crystal, space group, functional, electron effective mass m* [m_e]
AlB3N4, Cm, DFT-HSE06, 0.65